Calculated properties

Formula  Case  Method  Remark  E_a from the adsorbed state [eV]  Transition-state energy relative to the separated reactants [eV]  ΔE‡_rev (adsorbed products) [eV]  Energetic span of the reaction path, desorption included (largest rise from any state to a later one) [eV]
α-cristobalite SiO2(101) with single silanols (one OH per surface Si) at 4.9 per nm²  reaction O-Zr(C5H5)(NMe2)2* + H2O → O-Zr(C5H5)(NMe2)(OH)* + HNMe2 (co-reactant's ligand exchange; following O-H* + ZrCp(NMe2)3 → O-Zr(C5H5)(NMe2)2* + HNMe2; the grafted Zr is bonded to one O of the surface), in-plane supercell area 1.63 nm²  rev-vdW-DF2//r2SCAN+rVV10  r2SCAN+rVV10 missed its lab check on barriers; a barrierless path may exist  0.32  -0.33  0.51  0.32